Simulation summary

Crystal & Symmetry & Case & Method & Remark & Result \\
\hline
thallium lead triiodide (TlPbI3) & Pm-3m & under 2 GPa & rVV10 & doubtful & electron effective mass m* 0.13 mₑ \\
wurtzite InN & P63mc & - & DFT (PBE) & - & lowest zone-centre optic mode frequency (negative when imaginary) 84.00 cm^-1 \\
HfZrVN3 & P3m1 & - & BLYP & doubtful & average DOS within approximately ±0.4 eV of the Fermi level 0.580 states/eV per atom \\
Li2NbSbO6 & R3 & - & DFT (PBE) & - & a 5.185 Å; cell parameter along the c axis 13.81 Å; crystallographic density D_x 5.027 g cm⁻³; average nearest-neighbor distance 1.977 Å \\
Al8 S1 Se5 Te2 & Pm & - & PBE+D3(BJ) & - & enthalpy of formation -0.57 eV atom⁻¹ \\
zinc blende cadmium(II) telluride & - & (111) in-plane biaxial strain of +3% & DFT (PBE) & - & lowest zone-centre optic mode frequency (negative when imaginary) 119.0 cm^-1 \\
Cu3 Rh1 & Cmmm & - & PET-OMat-S (machine-learned potential) & without LO-TO splitting & maximum zone-center phonon frequency (no LO-TO splitting) 263 cm^-1 \\
Ni2In-type Cu2In & - & - & DFT (PBEsol) & - & average volume per atom 14.9 Å^3/atom \\
Cr1 N2 W1 & Pmm2 & - & DFT (r2SCAN) & - & average volume per atom 9.2 Å^3/atom \\
Al1 As3 In5 N3 & Cm & +2.25% [010] uniaxial strain & DFT (PBE) & - & average DOS within approximately ±0.4 eV of the Fermi level 0.058 states/eV per atom; strain energy E_s 2.626 meV per atom; stress along the uniaxial loading direction (positive for tension) 1.941 GPa \\
O8 Si3 Zr1 & P2/m & - & DFT-LDA & - & ⟨d_NN⟩ (Si site, 6-fold coordination) 1.802 Å \\
Al3 Ni5 Zn2 & P4/mmm & - & WC & - & average DOS within approximately ±0.2 eV of the Fermi level 0.511 states/eV per atom \\